DFT results

With DFT (PBEsol), we obtain for zinc tin trioxide (ZnSnO<sub>3</sub>) (#155) ((0001) plane strained biaxially by -2%) a total energy per atom referenced to zero strain of 9.964 meV per atom and an average in-plane normal stress (+ tensile, − compressive) of -6.819 GPa.
With revPBE+D3(BJ), we obtain for ordered AlAs<sub>0.5</sub>Sb<sub>0.5</sub> (#160) ((10-10) plane strained biaxially by +2.4%) a total energy per atom referenced to zero strain of 11.57 meV per atom and an average in-plane normal stress (+ tensile, − compressive) of 2.984 GPa.
With SevenNet-l3i5 (machine-learned potential), we obtain for β-Si3N4 (P63/m) (-1.5% uniaxial strain along [0001], other dimensions held) a total energy per atom referenced to zero strain of 3.837 meV per atom and a uniaxial stress (+ tensile, − compressive) of -7.846 GPa.
With MACE-MPA-0 (machine-learned potential), we obtain for MgZn<sub>3</sub>SSe<sub>3</sub> (#6) ((001) plane strained biaxially by +1%) a total energy per atom referenced to zero strain of 0.932 meV per atom and an average in-plane normal stress (+ tensile, − compressive) of 0.626 GPa.
With PBE+D3(BJ), we obtain for ringwoodite (dimagnesium silicate) (under uniaxial strain of +2% in the [001] direction) a total energy per atom referenced to zero strain of 3.108 meV per atom and a uniaxial stress (+ tensile, − compressive) of 5.137 GPa.
With PET-OMat-S (machine-learned potential), we obtain for CdZn3S4 (P3m1) (+2.4% uniaxial strain along [1-100]) a total energy per atom referenced to zero strain of 2.885 meV per atom and a uniaxial stress (+ tensile, − compressive) of 1.788 GPa.
Calculations on PdAu (R-3m) (+2.25% biaxial strain in the (10-10) plane, other dimensions held) with EAM (force field) yield a total energy per atom referenced to zero strain of 17.71 meV per atom and an average in-plane normal stress (+ tensile, − compressive) of 7.471 GPa.
With PET-MAD-S 1.6 (machine-learned potential), we obtain for SrGaAl2Si (P-3m1) (+2% uniaxial strain along [1-100]) a total energy per atom referenced to zero strain of 1.356 meV per atom and a uniaxial stress (+ tensile, − compressive) of 1.017 GPa.
Calculations on thortveitite-type indium pyrosilicate (under uniaxial strain of +2.4% in the [100] direction) with PBE+D3 yield a total energy per atom referenced to zero strain of 4.156 meV per atom and a uniaxial stress (+ tensile, − compressive) of 4.434 GPa.
Calculations on SnGeSi<sub>4</sub>O<sub>12</sub> (#5) ((001) plane strained biaxially by -1%) with DFT (PBE) yield a total energy per atom referenced to zero strain of 1.128 meV per atom and an average in-plane normal stress (+ tensile, − compressive) of -0.921 GPa.
With DFT-LDA, we obtain for ordered Zr<sub>0.5</sub>Ti<sub>0.5</sub>O<sub>2</sub> (#119) (uniaxial [110] strain of +2.4%, laterally clamped) a total energy per atom referenced to zero strain of 5.874 meV per atom and a uniaxial stress (+ tensile, − compressive) of 6.656 GPa.
With MACE-MPA-0+D3(BJ) (machine-learned potential), we obtain for Zn<sub>2</sub>NBr (#62) ((100) plane strained biaxially by +1.2%) a total energy per atom referenced to zero strain of 1.401 meV per atom and an average in-plane normal stress (+ tensile, − compressive) of 1.018 GPa.
Calculations on BaCaTi<sub>2</sub>O<sub>6</sub> (#123) (+1.5% biaxial (001) strain at constant perpendicular cell length) with PET-MAD-S 1.6+D3(BJ) (machine-learned potential) yield a total energy per atom referenced to zero strain of 7.095 meV per atom and an average in-plane normal stress (+ tensile, − compressive) of 6.083 GPa.
With PET-OMat-S (machine-learned potential), we obtain for CSi<sub>7</sub> (#38) (under uniaxial strain of -1% in the [010] direction) a total energy per atom referenced to zero strain of 0.894 meV per atom and a uniaxial stress (+ tensile, − compressive) of -1.512 GPa.
Calculations on zinc telluride (ZnTe) (#186) ((0001) plane strained biaxially by -2%) with DFT (PBEsol) yield a total energy per atom referenced to zero strain of 7.859 meV per atom and an average in-plane normal stress (+ tensile, − compressive) of -2.245 GPa.
With LDA (VWN), we obtain for Zr<sub>3</sub>N (#167) ((0001) plane strained biaxially by -2.25%) (remark: doubtful: it includes the strain energy of another functional's geometry) a total energy per atom referenced to zero strain of 5.011 meV per atom.
With DFT (r2SCAN), we obtain for TaWC2 (P4/mmm) (+3.6% biaxial strain in the (100) plane) (remark: doubtful) a total energy per atom referenced to zero strain of 54.42 meV per atom.
Calculations on LiAgGeS<sub>3</sub> (#4) ((001) plane strained biaxially by -1%) with PET-OMat-S (machine-learned potential) yield a total energy per atom referenced to zero strain of 0.998 meV per atom and an average in-plane normal stress (+ tensile, − compressive) of -0.723 GPa.
With SevenNet-l3i5 (machine-learned potential), we obtain for AuCuSn<sub>8</sub> (#21) ((001) plane strained biaxially by -1%) a total energy per atom referenced to zero strain of 0.953 meV per atom and an average in-plane normal stress (+ tensile, − compressive) of -0.606 GPa.
Calculations on h-boron nitride (#194) (under uniaxial strain of -2% in the [11-20] direction) with GFN1-xTB (tight binding) yield a total energy per atom referenced to zero strain of 9.193 meV per atom and a uniaxial stress (+ tensile, − compressive) of -16.18 GPa.
With DFT (PBEsol), we obtain for a 2D sheet of WSeTe (in-plane ε<sub>xx</sub> = ε<sub>yy</sub> = +2.4%) a total energy per atom referenced to zero strain of 14.51 meV per atom and a mean normal membrane stress (tension positive) of 2.846 N/m.
Calculations on PdSe<sub>2</sub>O<sub>5</sub> (#15) ((010) plane strained biaxially by -1%) with rev-vdW-DF2 yield a total energy per atom referenced to zero strain of 0.703 meV per atom and an average in-plane normal stress (+ tensile, − compressive) of -0.508 GPa.
Calculations on Ge<sub>11</sub>Si (#8) ((010) plane strained biaxially by +1%) with Tersoff (force field) yield a total energy per atom referenced to zero strain of 2.509 meV per atom and an average in-plane normal stress (+ tensile, − compressive) of 1.742 GPa.
Calculations on ordered Ga<sub>0.5</sub>Al<sub>1.5</sub>O<sub>3</sub> (#146) ((11-20) plane strained biaxially by +0.75%) with PET-MAD-S 1.6 (machine-learned potential) yield a total energy per atom referenced to zero strain of 1.421 meV per atom and an average in-plane normal stress (+ tensile, − compressive) of 3.422 GPa.